Calculated properties

binary-encounter-Bethe (BEB) theory on G0W0 levels//ωB97X-D3(BJ) run on gaseous SnFI2, name: fluorodiiodotin (remark: not checked against measurements) finished: total electron-impact ionization cross section at 10 eV = 0.101 Å², total electron-impact ionization cross section at 12 eV = 1.49 Å², total electron-impact ionization cross section at 15 eV = 4.25 Å², total electron-impact ionization cross section at 20 eV = 8.08 Å², total electron-impact ionization cross section at 30 eV = 12.6 Å², total electron-impact ionization cross section at 50 eV = 15.3 Å²
r2SCAN-D4/SMD//B3LYP-D4 run on aqueous reaction in which H₃PO₄ breaks the Sn-O bond of the Sn(CH₃)(OH)₂-OSn(OH)₂CH₃ cluster (a model for a tin-oxo metal oxide resist), 3 further explicit waters, etchant at 1 mol/L, a path on which the metal first binds the new group (remark: this method missed its lab check; the change with temperature is unreliable; a deeper minimum may come first, from which it would be higher; rough, as its top isn't a saddle; the metal has fewer neighbors than in many solids, so may react far more easily than its film; the metal may hold too few waters; ωB97M-V's barriers on metals are below measured ones; forms with a further bridge, which can be much lower, were left out) finished: log10 of the Eyring rate per bond in s⁻¹ (80 °C, 1 mol/L of etchant) = 8.3, log10 of the Eyring rate per bond in s⁻¹ (160 °C, 1 mol/L of etchant) = 9.3
r2SCAN-D4/SMD//B3LYP-D4 with 12 explicit outer waters run on aqueous [TaO(C₆H₄O₂)(OH)₂(H₂O)]⁻ + C₆H₆O₂ ⇌ [Ta(C₆H₄O₂)₂(OH)₂]⁻ + 2 H₂O, ligand, in any protonation state: catecholate (remark: not checked against measurements, and ωB97M-V/SMD's mean absolute error on binding constants is 2.5 log units) finished: log10 of the equilibrium constant at 25 °C = 6.8
rev-vdW-DF2 run on SnSSe (Se/Sn/S, bottom to top) atop monolayer PtSe₂, AbC CaB stacking, sites lettered from the bottom, anions in capitals, strained to a common lattice (remark: not checked against measurements; sensitive to the choice of valence shells) finished: energy relative to AbC AbC stacking = 101.34 meV per unit cell, interlayer spacing between the facing atomic planes = 3.698 Å